{"formula": "wurtzite GaN", "sg": "P6₃mc", "case": "defect pair of calcium at the gallium position and a gallium-site vacancy", "xc": "r2SCAN", "remark": "Ca_Ga–v_Ga can rearrange into a lower defect", "metastable (2-/3-) triple acceptor level above the valence band [eV]": 1.61}
{"formula": "Gd₃MnI₃", "sg": "P2₁/m", "case": "(100) facet, I-terminated, with I and Gd beneath", "xc": "r²SCAN+rVV10", "sphere-integrated magnetisation of the outermost gadolinium atoms [μ_B]": 7.36, "sphere-integrated magnetisation of the outermost manganese atoms [μ_B]": 3.42}